formula	space group	system	functional	result
orthorhombic Hf3TiCN3	Amm2, orthorhombic	-	HSE06	electronic density of states near the Fermi level (within about 0.2 eV) 0.264 states/eV per atom
rhombohedral Ga3AlP2Sb2	R3m, rhombohedral	-	HSE06	computed energy band gap 0.30 eV
hexagonal Ba2PdCuP2	P-6m2, hexagonal	-	vdW-DF-cx	electronic density of states near the Fermi level (within about 0.2 eV) 0.307 states/eV per atom
beta-Al2TiO5	-	+2% uniaxial strain along [001], other dimensions held	PBEsol	static relative permittivity 17.0
tetragonal CaNi2P4	I4/mmm, tetragonal	-	HSE06	formation energy per atom -0.66 eV per atom
lithium niobate-type ZnGeO3	-	+2% uniaxial strain along [11-20], other dimensions held	PBEsol+U	computed energy band gap 1.87 eV
trigonal AgIrS2	P-3m1, trigonal	-	PBEsol	volume per atom 16.9 Å³ per atom
trigonal TiPt2Se6	P-3m1, trigonal	at 4 GPa	r2SCAN+D3(BJ)	electronic density of states near the Fermi level (within about 0.2 eV) 0.234 states/eV per atom